Calculated properties

Compound & Symmetry & System & Functional & Remark & Result \\
\hline
GeSi$_2$C$_2$Sn & P3m1 & point defect B$_{\mathrm{C}}$ (next to 4 Si), 1 in 8 & DFT-PBEsol & - & density of states N(E) averaged over approximately E$_F$ ± 0.4 eV 0.086 states/eV per atom \\
HfTiN2 & P-6m2 & W substituting for Ti, 1 in 9 & optB88-vdW & - & density of states N(E) averaged over approximately E$_F$ ± 0.4 eV 0.308 states/eV per atom \\
B$_4$N$_3$P & Cm & point defect O$_{\mathrm{N}}$ (site 2 of 3), 1 in 15 & DFT-PBEsol & - & density of states N(E) averaged over approximately E$_F$ ± 0.4 eV 0.177 states/eV per atom \\
Na$_2$MnCoAs$_2$ & P$\bar{4}$m2 & neutral point defect V$_{\mathrm{Co}}$, 24-atom cell & DFT-PBE & doubtful & density of states N(E) averaged over approximately E$_F$ ± 0.4 eV 0.475 states/eV per atom; spin polarization around the Fermi energy 42.07 %; M$_{tot}$ per cell 8.954 μ_B; highest spin moment of any atom 3.074 μ_B \\
CoRuPt2Ni4Si8 & Cm & - & DFT-PBEsol & - & density of states N(E) averaged over approximately E$_F$ ± 0.4 eV 0.346 states/eV per atom; enthalpy of mixing ΔH$_{mix}$ from the Pm end members CoPtNi$_2$Si$_4$ and RuPtNi$_2$Si$_4$ 12.36 meV/atom \\
RuCuAl$_2$ & P4/mmm & point defect Cd$_{\mathrm{Al}}$, 1 in 16 & DFT (LDA) & - & density of states N(E) averaged over approximately E$_F$ ± 0.4 eV 0.392 states/eV per atom \\
NbNiAl2 & I-4m2 & - & DFT-r2SCAN & - & density of states N(E) averaged over approximately E$_F$ ± 0.4 eV 0.786 states/eV per atom \\
WSiC2 & P3m1 & Al substituting for Si (site 2 of 3), 1 in 12 & r2SCAN+D3(BJ)-ATM & - & density of states N(E) averaged over approximately E$_F$ ± 0.4 eV 0.321 states/eV per atom \\
Zr$_3$CN$_2$ & P$\bar{3}$m1 & point defect Sn$_{\mathrm{Zr}}$ (next to 3 C and 3 N), 1 in 12 & DFT-PBEsol & - & density of states N(E) averaged over approximately E$_F$ ± 0.4 eV 0.312 states/eV per atom \\
rocksalt scandium monocarbide & Fm$\bar{3}$m & - & optB88-vdW & - & density of states N(E) averaged over approximately E$_F$ ± 0.4 eV 0.721 states/eV per atom \\
FeNiB$_2$ & Pmc2$_1$ & - & DFT-r2SCAN & - & density of states N(E) averaged over approximately E$_F$ ± 0.4 eV 0.359 states/eV per atom \\
W3Re & Pm-3n & neutral Re vacancy, 32-atom cell & DFT-PBEsol & - & density of states N(E) averaged over approximately E$_F$ ± 0.4 eV 0.662 states/eV per atom \\